First-principles data

Task: estimate the the RPA on a second structure type (on r2SCAN's orbitals) result for HgSnBi2 in R-3m (type: chalcopyrite).
Answer: relative energy of the chalcopyrite form by the RPA 65 meV per atom and absolute RPA energy difference from the chalcopyrite form 65 meV per atom